Relaxed structures from a DFT study of cyclo[CCH(O)CH2CH2CCHCHCH2] adsorbed on Rh(100)

They can include metastable forms and reference structures, such as a clean host or a free molecule. Learned potentials proposed many of the starting structures, and made any amorphous part.

A slab (C8H9ORh80), relaxed in rev-vdW-DF2 with the first 48 atoms held:
98
Lattice="10.7803 0 0 0 10.7803 0 0 0 25" pbc="T T F"
Rh 0 0 6
Rh 2.695 0 6
Rh 5.39 0 6
Rh 8.085 0 6
Rh 0 2.695 6
Rh 2.695 2.695 6
Rh 5.39 2.695 6
Rh 8.085 2.695 6
Rh 0 5.39 6
Rh 2.695 5.39 6
Rh 5.39 5.39 6
Rh 8.085 5.39 6
Rh 0 8.085 6
Rh 2.695 8.085 6
Rh 5.39 8.085 6
Rh 8.085 8.085 6
Rh 1.347 1.347 7.906
Rh 4.043 1.347 7.906
Rh 6.738 1.347 7.906
Rh 9.433 1.347 7.906
Rh 1.347 4.043 7.906
Rh 4.043 4.043 7.906
Rh 6.738 4.043 7.906
Rh 9.433 4.043 7.906
Rh 1.347 6.738 7.906
Rh 4.043 6.738 7.906
Rh 6.738 6.738 7.906
Rh 9.433 6.738 7.906
Rh 1.347 9.433 7.906
Rh 4.043 9.433 7.906
Rh 6.738 9.433 7.906
Rh 9.433 9.433 7.906
Rh 0 0 9.811
Rh 2.695 0 9.811
Rh 5.39 0 9.811
Rh 8.085 0 9.811
Rh 0 2.695 9.811
Rh 2.695 2.695 9.811
Rh 5.39 2.695 9.811
Rh 8.085 2.695 9.811
Rh 0 5.39 9.811
Rh 2.695 5.39 9.811
Rh 5.39 5.39 9.811
Rh 8.085 5.39 9.811
Rh 0 8.085 9.811
Rh 2.695 8.085 9.811
Rh 5.39 8.085 9.811
Rh 8.085 8.085 9.811
Rh 1.348 1.343 11.736
Rh 4.042 1.357 11.744
Rh 6.729 1.357 11.71
Rh 9.428 1.355 11.727
Rh 1.352 4.039 11.722
Rh 9.416 4.027 11.748
Rh 6.739 4.057 11.738
Rh 1.338 6.741 11.729
Rh 4.047 6.735 11.726
Rh 9.436 6.727 11.727
Rh 1.344 9.437 11.737
Rh 4.028 9.432 11.73
Rh 6.73 9.419 11.718
Rh 9.438 9.416 11.724
Rh 4.063 4.028 11.752
Rh 6.76 6.757 11.752
Rh 0.015 2.698 13.547
Rh 2.691 8.086 13.546
Rh 5.363 8.069 13.549
Rh 8.06 0.004 13.627
Rh 2.686 2.692 13.556
Rh 8.126 2.693 13.612
Rh 0.006 5.376 13.553
Rh 2.693 5.392 13.553
Rh 5.388 5.397 13.55
Rh 8.096 5.401 13.555
Rh 0.025 8.059 13.564
Rh 10.723 10.749 13.637
Rh 2.68 10.777 13.563
Rh 5.402 10.773 13.579
Rh 5.358 2.687 13.651
Rh 8.082 8.082 13.71
O 6.8 2.425 15.188
C 9.376 10.47 15.152
C 6.667 10.745 15.155
C 9.124 9.051 15.486
H 5.702 8.873 15.688
H 9.842 1.686 15.763
H 9.979 8.448 15.848
C 7.815 8.541 15.775
C 6.814 1.228 15.979
C 6.62 9.455 15.97
C 9.415 0.772 16.221
H 7.762 7.592 16.322
H 5.937 1.31 16.659
C 8.065 1.144 16.888
H 10.116 0.47 17.022
H 6.482 9.665 17.052
H 8.182 2.117 17.393
H 7.835 0.408 17.674

A slab (C8H9ORh80), relaxed in rev-vdW-DF2 with the first 48 atoms held:
98
Lattice="10.7803 0 0 0 10.7803 0 0 0 25" pbc="T T F"
Rh 0 0 6
Rh 2.695 0 6
Rh 5.39 0 6
Rh 8.085 0 6
Rh 0 2.695 6
Rh 2.695 2.695 6
Rh 5.39 2.695 6
Rh 8.085 2.695 6
Rh 0 5.39 6
Rh 2.695 5.39 6
Rh 5.39 5.39 6
Rh 8.085 5.39 6
Rh 0 8.085 6
Rh 2.695 8.085 6
Rh 5.39 8.085 6
Rh 8.085 8.085 6
Rh 1.347 1.347 7.906
Rh 4.043 1.347 7.906
Rh 6.738 1.347 7.906
Rh 9.433 1.347 7.906
Rh 1.347 4.043 7.906
Rh 4.043 4.043 7.906
Rh 6.738 4.043 7.906
Rh 9.433 4.043 7.906
Rh 1.347 6.738 7.906
Rh 4.043 6.738 7.906
Rh 6.738 6.738 7.906
Rh 9.433 6.738 7.906
Rh 1.347 9.433 7.906
Rh 4.043 9.433 7.906
Rh 6.738 9.433 7.906
Rh 9.433 9.433 7.906
Rh 0 0 9.811
Rh 2.695 0 9.811
Rh 5.39 0 9.811
Rh 8.085 0 9.811
Rh 0 2.695 9.811
Rh 2.695 2.695 9.811
Rh 5.39 2.695 9.811
Rh 8.085 2.695 9.811
Rh 0 5.39 9.811
Rh 2.695 5.39 9.811
Rh 5.39 5.39 9.811
Rh 8.085 5.39 9.811
Rh 0 8.085 9.811
Rh 2.695 8.085 9.811
Rh 5.39 8.085 9.811
Rh 8.085 8.085 9.811
Rh 6.73 1.345 11.724
Rh 9.443 1.333 11.728
Rh 1.343 1.357 11.748
Rh 4.033 1.354 11.738
Rh 1.357 4.039 11.732
Rh 6.732 4.044 11.714
Rh 9.435 4.048 11.732
Rh 1.352 6.734 11.721
Rh 4.059 6.719 11.747
Rh 6.734 6.747 11.735
Rh 9.421 6.726 11.738
Rh 1.333 9.44 11.73
Rh 4.038 9.429 11.721
Rh 6.747 9.445 11.735
Rh 9.436 9.423 11.725
Rh 4.053 4.041 11.751
Rh 2.694 -0.001 13.547
Rh 0.017 5.392 13.546
Rh 0.004 8.064 13.55
Rh 5.381 8.094 13.545
Rh 8.089 8.097 13.54
Rh 5.359 10.765 13.536
Rh 2.696 2.692 13.571
Rh 5.45 2.681 13.639
Rh 8.115 2.701 13.647
Rh 2.682 5.387 13.554
Rh 5.329 5.371 13.644
Rh 8.125 5.401 13.589
Rh 2.691 8.087 13.553
Rh 0.022 10.748 13.583
Rh 10.745 2.677 13.662
Rh 8.031 10.765 13.663
O 6.752 5.179 15.139
C 9.435 2.236 15.164
C 6.787 2.713 15.199
C 9.162 0.791 15.351
H 9.991 0.139 15.715
C 7.824 0.401 15.73
H 5.785 0.99 16.036
C 6.973 4.018 15.96
H 8.835 5.063 16.038
C 6.788 1.461 16.083
H 7.706 10.233 16.267
C 9.415 3.031 16.471
H 10.418 3.462 16.638
C 8.408 4.194 16.571
H 6.217 4.068 16.772
H 6.926 1.743 17.151
H 9.25 2.32 17.3
H 8.324 4.493 17.628
